Computed values

Br6H2Ir (No. 15) | r²SCAN+rVV10 | hole mass (at 12° from c) 1.5 m_e | hole mass (at 12° from the normal to the bc plane) 5.7 m_e | hole mass (along b) 10 m_e
C10H10Br2Cl4CoN2 (P-1) | HSE06 | calculated band gap 3.37 eV